DFT results

Task: estimate the PBEsol+DMFT result for layered perovskite K2MnF4.
Answer: maximum long-time d-shell magnetic moment in the paramagnetic phase 4.909 μB and maximum short-time (τ = 0) d-shell moment 4.918 μB

Task: estimate the PBEsol+DMFT result for CuSnZn2O4 (Imm2) (at 4 GPa).
Answer: maximum long-time d-shell magnetic moment in the paramagnetic phase 0.856 μB and maximum short-time (τ = 0) d-shell moment 0.951 μB

Q: What does PBEsol+DMFT give for the Mn-Pt-Ni compound MnPt3Ni12 (P4/mmm)?
A: The maximum long-time d-shell magnetic moment in the paramagnetic phase is 3.472 μB and the maximum short-time (τ = 0) d-shell moment is 3.646 μB.

Q: What does PBEsol+DMFT give for the Fe-Al compound Fe5Al6 (Immm) (-1% biaxial strain in the (010) plane)?
A: The maximum long-time d-shell magnetic moment in the paramagnetic phase is 1.652 μB and the maximum short-time (τ = 0) d-shell moment is 2.146 μB.

Q: What does PBEsol+DMFT give for Mn6Te5S (R3) (-0.8% uniaxial strain along [11-20])?
A: The maximum long-time d-shell magnetic moment in the paramagnetic phase is 4.775 μB and the maximum short-time (τ = 0) d-shell moment is 4.798 μB.

Q: What does PBEsol+DMFT give for MoGe3S4Se4 (P3m1)?
A: The maximum long-time d-shell magnetic moment in the paramagnetic phase is 0.292 μB, the maximum short-time (τ = 0) d-shell moment is 1.878 μB and the quasiparticle mass renormalisation is 1.147.

Q: What does PBEsol+DMFT give for Ti2SiAsTe2 (P-4m2)?
A: The maximum long-time d-shell magnetic moment in the paramagnetic phase is 0.073 μB, the maximum short-time (τ = 0) d-shell moment is 1.612 μB and the quasiparticle mass renormalisation is 1.141.

Q: What does PBEsol+DMFT give for the Hf-Co-Au compound Hf3Co8Au (R3m)?
A: The maximum long-time d-shell magnetic moment in the paramagnetic phase is 0.505 μB, the maximum short-time (τ = 0) d-shell moment is 1.514 μB and the quasiparticle mass renormalisation is 1.677.

Q: What does PBEsol+DMFT give for hafnium tantalum vanadium oxide (HfTaV2O6) (R3) (on the lattice of TiTaV2O6)?
A: The maximum long-time d-shell magnetic moment in the paramagnetic phase is 2.627 μB and the maximum short-time (τ = 0) d-shell moment is 2.796 μB.

Task: estimate the PBEsol+DMFT result for Co4Al3Ni (Immm) (on the lattice of Co4Pt3Ni).
Answer: maximum long-time d-shell magnetic moment in the paramagnetic phase 0.796 μB, maximum short-time (τ = 0) d-shell moment 1.576 μB and quasiparticle mass renormalisation 2.302

Task: estimate the PBEsol+DMFT result for hafnium zirconium palladium antimonide (Hf3Zr3PdSb2) (P-62m) (+1.5% biaxial strain in the (0001) plane).
Answer: maximum long-time d-shell magnetic moment in the paramagnetic phase 0.017 μB, maximum short-time (τ = 0) d-shell moment 0.892 μB and quasiparticle mass renormalisation 1.002

Task: estimate the PBEsol+DMFT result for the Mn-Co-Tl compound MnCo5Tl6 (Cmmm) (+1% biaxial strain in the (001) plane).
Answer: maximum long-time d-shell magnetic moment in the paramagnetic phase 3.419 μB and maximum short-time (τ = 0) d-shell moment 3.570 μB